r2SCAN+U+rVV10 gives 2H delafossite AuAlO2 a modulus of elasticity in shear of 78 GPa and a tensile modulus of 206 GPa.
DFT-HSE06 gives β-bismuth(III) arsenate a calculated Eg (direct) of 4.58 eV, a bandgap calculated with spin–orbit coupling (SOC) of 3.86 eV, a density of 7.62 g/cm3 and an energy relative to the most stable decomposition products of 17 meV/atom. In experiments on it, the density is 7.64 g/cm³ (tetrarooseveltite, scheelite type, from X-ray cell).
DFT-r2SCAN gives interstitial carbon in orthorhombic MnFe4Si3 (Amm2, #38) a binding energy of a single interstitial C atom of -0.61 eV, a ΔV on adding one C atom of -5.7 Å3 and a change in total magnetic moment of the cell on adding one C atom of -6.2 Bohr magnetons.
DFT-r2SCAN gives the rhombohedral ordered K0.5Na0.5Cl(10-14) surface (R-3m, #166) a VBM depth below vacuum of 6.7 eV.
HSEsol gives cubic Hg27PS26 (F-43m, #216) a mean atomic volume of 25 Å³/atom.
r2SCAN+U+rVV10 predicts that VMo2O6 (P42/mnm) has a net magnetization of 0.6 μ_B/atom.
DFT-r2SCAN predicts that tetragonal CuHg2InSe4 (I-42m, #121) has a mean atomic volume of 27 Å³/atom.
DFT-r2SCAN gives tetragonal LaIrSiN (P4/nmm, #129) a modulus of elasticity in shear of 94 GPa and a tensile modulus of 240 GPa.
DFT-r2SCAN gives the LuAP perovskite(100) surface (remark: about 0.6 eV less on a face of like energy) an electron affinity (semilocal DFT) of 0.30 eV and a semilocal ionization energy of 7.08 eV.
DFT-r2SCAN predicts that trigonal GaAl35As36 (P-3m1, #164) has a modulus of elasticity in shear of 42 GPa and a tensile modulus of 110 GPa.
DFT-r2SCAN predicts that the (210) surface of YNi4Ge2 (P42/mnm) (no spin) has a surface energy of 1.7 J m⁻².
r2SCAN+rVV10 gives the monoclinic AlSbI6(110) surface (P21/m, #11) a surface energy of 0.1 J m⁻².